Relaxed structures from a DFT study of N on O's site next to N on O's site in HfO2 (Pca21); on the O site with 3 Hf at a mean 2.10 Å and the O site with 4 Hf at a mean 2.18 Å

They can include metastable forms, forms that only their symmetry keeps from distorting, and reference structures, such as a clean host or a free molecule. Many lattices were held, and may come from another functional. Learned potentials proposed many of the starting structures, and made any amorphous part.

A supercell with the defect (48 Hf, 2 N and 94 O atoms, charge -1, net moment 1 μB), relaxed in HSE06:
144
Lattice="-5.2461 -10.0602 5.0588 -5.2461 5.0301 -10.1176 5.2461 -5.0301 -10.1176" pbc="T T T"
Hf -0.179 -1.177 -17.738
N -1.365 -4.821 -16.431
O -1.409 0.225 -16.446
N -0.709 -2.186 -15.889
Hf -2.421 -6.163 -15.187
Hf 0.17 -3.962 -15.189
Hf -2.472 -1.15 -15.169
O -3.835 -5.208 -13.908
O -3.86 -0.172 -13.902
O -1.219 0.188 -13.915
O -1.211 -4.851 -13.847
O -4.544 -7.886 -13.358
O -4.545 -2.861 -13.355
O -1.908 -7.21 -13.348
O 0.697 -2.875 -13.335
O -1.959 -2.139 -13.305
Hf -2.79 -8.882 -12.64
Hf -5.412 -6.193 -12.641
Hf -0.175 -6.223 -12.619
Hf -2.792 -3.856 -12.627
Hf 2.437 -3.857 -12.644
Hf -0.183 -1.195 -12.647
Hf -2.795 1.174 -12.644
O -4.047 -10.273 -11.381
O -1.416 -9.881 -11.382
O -4.032 -5.215 -11.372
O 1.213 -5.22 -11.37
O -1.411 -4.845 -11.353
O 3.837 -4.839 -11.39
O -4.027 -0.192 -11.384
O -1.408 0.193 -11.38
O -3.322 2.174 -10.852
O -3.331 -7.901 -10.829
O -5.943 -7.189 -10.829
O -0.71 -7.208 -10.816
O -3.325 -2.866 -10.809
O 1.922 -2.868 -10.821
O -5.948 -2.167 -10.844
O -0.702 -2.165 -10.816
Hf -2.46 -11.253 -10.116
Hf -5.082 -8.893 -10.121
Hf 0.181 -8.888 -10.094
Hf -2.457 -6.207 -10.1
Hf 2.794 -6.2 -10.114
Hf 0.168 -3.859 -10.105
Hf -5.073 -3.841 -10.09
Hf -2.453 -1.17 -10.11
Hf -5.067 1.175 -10.124
O -3.845 -10.258 -8.859
O -1.22 -9.878 -8.854
O -6.458 -4.85 -8.852
O 4.023 -4.826 -8.869
O -3.84 -0.176 -8.859
O -6.464 0.188 -8.905
O -1.215 0.188 -8.857
O -3.839 -5.228 -8.845
O 1.408 -5.218 -8.848
O -1.215 -4.846 -8.842
O -1.922 -12.232 -8.3
O -4.547 -7.9 -8.304
O 0.691 -7.888 -8.311
O -7.162 -7.203 -8.308
O -1.929 -7.201 -8.293
O 3.333 -7.199 -8.309
O -4.538 -2.873 -8.283
O 0.704 -2.859 -8.301
O -7.155 -2.182 -8.336
O -1.917 -2.162 -8.294
O -4.514 2.184 -8.345
Hf -0.169 -11.229 -7.583
Hf -2.803 -8.897 -7.588
Hf 2.495 -8.917 -7.554
Hf -5.419 -6.209 -7.585
Hf -0.169 -6.213 -7.581
Hf -8.038 -3.843 -7.578
Hf -2.804 -3.849 -7.577
Hf 2.452 -3.848 -7.586
Hf -0.167 -1.166 -7.588
Hf -5.448 -1.127 -7.564
Hf -2.789 1.169 -7.583
O -4.035 -10.257 -6.327
O 1.192 -10.231 -6.319
O -1.417 -9.87 -6.325
O -9.278 -5.214 -6.323
O -4.032 -5.231 -6.322
O 1.209 -5.204 -6.324
O -6.659 -4.856 -6.325
O -1.408 -4.842 -6.322
O -3.948 -0.253 -6.335
O -1.373 0.199 -6.329
O -0.709 -12.223 -5.772
O -3.329 -7.899 -5.775
O 1.905 -7.855 -5.774
O -5.949 -7.202 -5.774
O -0.708 -7.196 -5.771
O 1.92 -2.857 -5.77
O -8.579 -2.841 -5.795
O -5.95 -2.212 -5.779
O -0.696 -2.164 -5.78
O -3.314 2.139 -5.773
O -3.304 -2.893 -5.74
Hf 0.184 -13.901 -5.059
Hf -2.451 -11.234 -5.057
Hf -5.074 -8.89 -5.061
Hf 0.176 -8.88 -5.051
Hf -7.696 -6.205 -5.052
Hf -2.453 -6.202 -5.061
Hf -5.072 -3.865 -5.053
Hf 0.166 -3.853 -5.055
Hf -2.433 -1.179 -5.06
O -3.839 -10.249 -3.798
O -1.215 -9.869 -3.797
O -9.069 -5.198 -3.804
O -3.837 -5.235 -3.787
O -6.454 -4.85 -3.793
O -1.222 -4.842 -3.804
O -3.828 -0.225 -3.779
O -1.213 0.186 -3.8
O -1.919 -12.216 -3.238
O -4.543 -7.897 -3.244
O -7.156 -7.201 -3.245
O -1.919 -7.2 -3.25
O -4.545 -2.877 -3.237
O 0.705 -2.852 -3.246
O -1.909 -2.175 -3.241
Hf -2.792 -8.887 -2.527
Hf -5.416 -6.205 -2.52
Hf -0.175 -6.201 -2.531
Hf -2.798 -3.857 -2.532
Hf -0.172 -1.166 -2.523
O -4.017 -10.254 -1.267
O -1.405 -9.865 -1.265
O -4.029 -5.217 -1.26
O -1.405 -4.84 -1.288
O -3.328 -7.891 -0.725
O -5.945 -7.197 -0.709
O -3.328 -2.858 -0.723
O -0.702 -2.162 -0.714
Hf -2.445 -11.23 0.003
Hf -5.067 -8.889 0.002
Hf -2.447 -6.198 -0.005
O -3.833 -10.243 1.265
O -3.835 -5.232 1.271
O -4.546 -7.892 1.813
